TaNb4Ru5 in #83 / GGA-PBEsol / electronic DOS in a window of about ±0.2 eV centered on the Fermi energy 0.828 states/eV per atom / Hill shear modulus 64.69 GPa / Young's modulus E in the Hill approximation 178.9 GPa / elastic stiffness coefficient c11 336.4 GPa / elastic stiffness coefficient c12 233.0 GPa / elastic stiffness coefficient c13 189.2 GPa